| compound | symmetry | case | theory | remark | result |
|---|---|---|---|---|---|
| Sc3B4O | P-6m2 | - | r²SCAN | - | total magnetic moment per atom 0.00 μB per atom |
| SrGe3Si4 | R-3m | - | r²SCAN | - | ΔEf -0.18 eV/atom |
| TaNiGa | Pnma | - | r²SCAN | - | ΔEf -0.35 eV/atom |
| Ti2FeRu | Fm-3m | - | r²SCAN | - | bulk modulus 216 GPa |
| YPdGeSi | Cmcm | - | r2SCAN+rVV10 | - | modulus of rigidity (G) 41 GPa; E 111 GPa |
| YZrN2 | R-3m | spin-orbit: if heavy | r2SCAN with the coupling to phonons | - | γ (r2SCAN, with SOC correction if any) 3.20 mJ/(mol K²) |
| ZnSb2 | P2_1/c | temperature: 600, bands: hse06, carriers: holes, doping: 19 | strained cells' levels (r2SCAN, without spin-orbit coupling) | - | hole deformation potential Ξh 2.6 eV |
| (NO2)W2F13 | P-1 | (010) surface | r2SCAN+rVV10 | perhaps lowered by a distortion | γ_surf 0.15 J m-2 |
| Pb2WO5 | C2/m | temperature: 900, bands: hse06, carriers: electrons, doping: 19 | strained cells' levels (r2SCAN, without spin-orbit coupling) | - | conduction-band deformation potential 1.6 eV |
| ScHO | P63mc | - | r2SCAN+rVV10 | - | modulus of rigidity (G) 80 GPa; E 205 GPa |
| LaRhSn | P-62m | - | r²SCAN | - | ΔEf -0.94 eV/atom |
| GaHf2TaO8 | I-42m | (112) surface | r²SCAN | - | γ_surf 1.29 J m-2 |
| Sr3In4Ga2As6 | P6_3mc | (10-11) surface | r²SCAN | may be polar | γ_surf 0.71 J m-2 |
| KCu4Se3 | P4/mmm | - | r²SCAN | - | ΔEf -0.45 eV/atom |
| ScNb13N | P4/mmm | - | r²SCAN | - | atomic volume 17.4 A^3/atom |
| Cu3Zn3In | I4mm | - | r²SCAN | - | atomic volume 14.0 A^3/atom |
| Li2LuScCO2 | P21/m | - | r²SCAN | - | modulus of rigidity (G) 99 GPa; E 237 GPa |
| La2Cu2O5 | Pbam | - | r2SCAN+U | - | highest magnetic moment on any atom 0.59 Bohr magnetons; μ_0M_s 0.00 T; FM stabilisation energy against the most favourable competing order -158.7 meV per magnetic atom |
| Zn(NO3)2 | R-3 | - | HSE06+D3 | - | theoretical bandgap 4.43 eV |
| VO2F | Cc | - | r²SCAN | - | density 3.48 g/cm3; energy relative to the most stable decomposition products 3 meV per atom; cohesive energy Ec 5.45 eV/atom |
| HgZnBe2Te4 | P-4m2 | - | HSE | - | n-type Fermi surface complexity factor Nv*K* from HSE06 1; me* (HSE06, lightest direction) 0.21 m_0; largest principal electron effective mass (HSE06) 0.41 m_0; minimum vertical separation between the two lowest conduction bands near the CBM (HSE06) 0.85 eV; assured electron Fermi-surface complexity factor Nv*K* at the HSE06 level 1; assured HSE06 electron DOS effective mass 0.32 m_0 |
| AgMg2InTe4 | I-42m | - | r2SCAN+rVV10 | - | ΔEf -0.67 eV/atom |
| NbAl5 | P6322 | - | r²SCAN | - | modulus of rigidity (G) 53 GPa; E 139 GPa |
| α-Ti2Be17 | - | (12-32) surface | r²SCAN | - | γ_surf 2.75 J m-2 |
| Hf3TiRu4 | Im-3m | - | r²SCAN | - | ΔEf -0.83 eV/atom |
| Li2Zr7S9 | P-31m | - | r²SCAN | - | total magnetic moment per atom 0.00 μB per atom |
| PbCdSiS4 | Fdd2 | temperature: 300 | Boltzmann equation in PET-MAD, on a structure that the potential relaxed and DFT didn't | - | relative coherence contribution to the lattice thermal conductivity at 300 K (BTE, machine-learned potential) 40.93 %; MLIP-BTE ratio of four-phonon to total scattering for heat-conducting modes at T = 300 K 16.3 %; cutoff MFP giving half of the total lattice thermal conductivity at 300 K by the BTE with a machine-learned force field 36.9 nm; aa component of the lattice thermal conductivity tensor at 300 K (phonon Boltzmann equation, ML interatomic potential) 0.43 W m-1 K-1; MLIP-BTE κl ∥ b at 300 K 0.42 W m-1 K-1; κL,c(300 K) from MLIP + phonon BTE 0.46 W m-1 K-1 |
| K2Mg4Bi2TeSe | P21 | - | r2SCAN+rVV10 | - | bulk modulus 27 GPa |
| NbV2Si | P4_2/mmc | (112) surface | r²SCAN | - | γ_surf 2.16 J m-2 |
| LiAsSeS | Cc | - | r2SCAN+rVV10 | - | ΔEf -0.66 eV/atom |
| HfCoAl2 | Cmcm | - | the Boltzmann equation for a metal (on r2SCAN's electron-phonon coupling, with PBEsol's spin-orbit correction) | - | electron MFP at 300 K (r²SCAN, incl. SOC correction if any) 6.4 nm; resistivity due to phonon scattering at 300 K, calculated with the r2SCAN functional and any correction for spin-orbit interaction 27.96 μΩ-cm; 300 K resistivity of 8-nm-wide square nanowires from r2SCAN, corrected for spin-orbit interaction where applicable 25.4 μΩ-cm; Drude relaxation time at 300 K 11.8 fs; resistivity along the most resistive direction divided by that along the least resistive (r²SCAN, any spin-orbit correction included) 2.91; ρph(300 K) along the best-conducting direction (r2SCAN, SOC-corrected where applicable) 17.42 μΩ-cm |
| Ta3NbMo2C2N4 | Pm | - | r²SCAN | - | total magnetic moment per atom 0.00 μB per atom |